crystal	space group	theory	remark	result
rock salt YS	Fm-3m	PBEsol + Boltzmann transport	the same calculation in r2SCAN missed its lab check; the mean free path is too short for Boltzmann transport to be reliable	phonon-limited resistivity at 295 K 18.4 μΩ cm; phonon-limited resistivity at 373 K 23.6 μΩ cm; phonon-limited resistivity at 673 K 42.9 μΩ cm
SrTl	Pm-3m	RPBE + Boltzmann transport with electron-phonon scattering	the same calculation in r2SCAN missed its lab check	phonon-limited resistivity at 295 K 25.2 μΩ cm; electron mean free path at 295 K, as ρλ over the phonon-limited resistivity 5.59 nm
AlB2-type VB2	-	PBEsol + Boltzmann transport	the same calculation in r2SCAN missed its lab check	phonon-limited resistivity at 295 K (along a) 8.00 μΩ cm; phonon-limited resistivity at 295 K (along c) 6.01 μΩ cm; phonon-limited resistivity at 295 K (averaged over directions) 7.21 μΩ cm
ζ′-Au5Sn	-	r2SCAN + Boltzmann transport with electron-phonon scattering	this method missed its lab check	phonon-limited resistivity at 295 K (along a) 15.1 μΩ cm; phonon-limited resistivity at 295 K (along c) 18.9 μΩ cm; phonon-limited resistivity at 295 K (from the conductivity's mean over directions) 16.2 μΩ cm; electron mean free path at 295 K, as ρλ over the phonon-limited resistivity 7.55 nm
NiAs-type AuSn	-	r2SCAN + Boltzmann transport with electron-phonon scattering	this method missed its lab check	phonon-limited resistivity at 295 K (along a) 10.7 μΩ cm; phonon-limited resistivity at 295 K (along c) 14.7 μΩ cm; phonon-limited resistivity at 295 K (from the conductivity's mean over directions) 11.7 μΩ cm; electron mean free path at 295 K, as ρλ over the phonon-limited resistivity 9.40 nm
NiAs-type NiBi	P63/mmc	r2SCAN + Boltzmann transport	this method missed its lab check	phonon-limited resistivity at 295 K (along a) 9.24 μΩ cm; phonon-limited resistivity at 295 K (along c) 12.6 μΩ cm; phonon-limited resistivity at 295 K (averaged over directions) 10.1 μΩ cm
C49 TiSi2	Cmcm	PBEsol + Boltzmann transport	the same calculation in r2SCAN missed its lab check	phonon-limited resistivity at 295 K (along a) 12.4 μΩ cm; phonon-limited resistivity at 295 K (along b) 33.3 μΩ cm; phonon-limited resistivity at 295 K (along c) 12.0 μΩ cm; phonon-limited resistivity at 295 K (averaged over directions) 15.5 μΩ cm
BaCd	Pm-3m	RPBE + Boltzmann transport with electron-phonon scattering	the same calculation in r2SCAN missed its lab check	phonon-limited resistivity at 295 K 25.3 μΩ cm; electron mean free path at 295 K, as ρλ over the phonon-limited resistivity 6.93 nm
B2 ScAl	-	RPBE + Boltzmann transport	the same calculation in r2SCAN missed its lab check	phonon-limited resistivity at 295 K 16.8 μΩ cm; phonon-limited resistivity at 373 K 21.9 μΩ cm; phonon-limited resistivity at 673 K 41.7 μΩ cm
half-Heusler MgCuSb	-	r2SCAN + Boltzmann transport with electron-phonon scattering	this method missed its lab check	phonon-limited resistivity at 295 K 25.8 μΩ cm; electron mean free path at 295 K, as ρλ over the phonon-limited resistivity 23.7 nm
L12 Al3Zr	-	RPBE + Boltzmann transport	the same calculation in r2SCAN missed its lab check	phonon-limited resistivity at 295 K 10.3 μΩ cm; phonon-limited resistivity at 373 K 13.5 μΩ cm; phonon-limited resistivity at 673 K 25.6 μΩ cm
Pd5AgP	P4/mmm	r2SCAN + Boltzmann transport with electron-phonon scattering	this method missed its lab check	phonon-limited resistivity at 295 K (along a) 8.88 μΩ cm; phonon-limited resistivity at 295 K (along c) 10.7 μΩ cm; phonon-limited resistivity at 295 K (from the conductivity's mean over directions) 9.41 μΩ cm; electron mean free path at 295 K, as ρλ over the phonon-limited resistivity 13.8 nm
CuAu-type LiBi	-	r2SCAN + Boltzmann transport	this method missed its lab check	phonon-limited resistivity at 295 K (along a) 9.65 μΩ cm; phonon-limited resistivity at 295 K (along c) 24.6 μΩ cm; phonon-limited resistivity at 295 K (averaged over directions) 12.1 μΩ cm
fcc Al	-	r2SCAN + Boltzmann transport with electron-phonon scattering	-	phonon-limited resistivity at 295 K 2.15 μΩ cm; electron mean free path at 295 K, as ρλ over the phonon-limited resistivity 24.7 nm
ScCu4In	F-43m	r2SCAN + Boltzmann transport with electron-phonon scattering	this method missed its lab check	phonon-limited resistivity at 295 K 29.6 μΩ cm; electron mean free path at 295 K, as ρλ over the phonon-limited resistivity 39.1 nm
B2 PdAl	Pm-3m	r2SCAN + Boltzmann transport	this method missed its lab check	phonon-limited resistivity at 295 K 7.24 μΩ cm; phonon-limited resistivity at 373 K 9.29 μΩ cm; phonon-limited resistivity at 673 K 17.0 μΩ cm